Computed values

(101) face of α-cristobalite (SiO<sub>2</sub>) bearing 4.9 single silanols (≡Si–OH) per square nanometre, reaction O-H* + Si(NMe2)4 → O-Si(NMe2)3* + HNMe2 (first ligand exchange), slab area 1.63 nm² per cell / r²SCAN+rVV10 (remark: this method missed its lab check on barriers) / E<sub>a</sub> (from the adsorbed state): 0.82 eV / saddle-point energy relative to the reactant asymptote: -0.19 eV / transition-state energy relative to the adsorbed products: 1.44 eV / overall ΔE‡ including the desorption step (greatest rise from any state to any that follows it): 0.82 eV